Computed values

Co2Ni3Zn5 (P4/mmm) was studied in r2SCAN meta-GGA, where its mass per unit volume equals 8.72 g/cm3, its E_compound − E_competing phases equals 36 meV per atom, its E_coh per atom equals 3.22 eV/atom and its DOS at the Fermi level equals 0.32 per eV per atom.

GdV(BO3)2 (R-3) (element: Li) was studied in r2SCAN meta-GGA, where its average Li intercalation voltage equals 1.17 V.

Cs4CaNi3F12 (R-3m) was studied in r2SCAN+U, where its formation enthalpy equals -2.92 eV/atom.

Within r2SCAN meta-GGA, Zr2FeCo3 (R-3m) is found to have a largest atomic magnetic moment of 2.63 Bohr magnetons, a μ0M of 0.71 T, a magnitude of the spin polarization at the Fermi level of 7 % and a ferromagnetic stabilization energy relative to the lowest competing magnetic order of 21 meV per magnetic atom.